We ran rev-vdW-DF2//r2SCAN+rVV10 on the reaction Mo(cht)(CO)3 → Mo(cht)(CO)2* + CO (Mo(cht)(CO)3 = tricarbonyl(cycloheptatriene)molybdenum) at a full inhibitor layer of (dimethylamino)trimethylsilane (bound by SiMe3(NMe2) + H* → SiC3H9* + C2H7N; 2.8 per nm²), less one molecule per cell, on amorphous SiO$_{2}$ with 4.1 OH/nm² (1.45 nm² supercell) (remark: not checked against measurements; from a constrained structure, not a true saddle; one patch of a glass that a learned potential made; the slab has a lower form) and found that its transition-state energy (relative to the separated reactants) is 1.40 eV, its activation barrier (from the adsorbed state) is 2.09 eV and its shift of the transition-state energy by the inhibitor (inhibited less uninhibited surface, each at its best site) is 0.58 eV.